Simulation summary

| Crystal | Space group | Case | Method | Lattice parameter a [Å] | Unit-cell edge length b [Å] | Cell length c [Å] | D_calc [g cm⁻³] | Mean nearest-neighbour distance [Å] | Minimum first-shell distance around Mo [Å] |
|---|---|---|---|---|---|---|---|---|---|
| MoPt2Se5Te | Cm | -0.75% uniaxial strain along [010] | r2SCAN+rVV10 | 6.178 | 11.05 | 6.441 | 8.046 | 2.482 | 2.386 |